{"formula": "rhombohedral ordered CdS0.8Te0.2", "sg": "R3m, no. 160", "xc": "r2SCAN meta-GGA", "calculated minimum direct energy gap [eV]": 0.181, "measured": "CdS0.8Te0.2 (alloy, wurtzite, P63mc): optical gap 2.0 eV (film, direct allowed transition, optical transmission)"}
{"formula": "tetragonal HfSn5N8", "sg": "I-4, no. 82", "xc": "r2SCAN meta-GGA", "calculated minimum direct energy gap [eV]": 0.768}
{"formula": "Mg2GeSiN4", "sg": "Pc", "case": "+2% uniaxial strain along [100]", "xc": "PBEsol+D3(BJ)", "calculated minimum direct energy gap [eV]": 3.687}
{"formula": "trigonal ordered In0.5Ga0.5Se", "sg": "P3m1, no. 156", "xc": "HSE06@PBE", "calculated minimum direct energy gap [eV]": 0.966}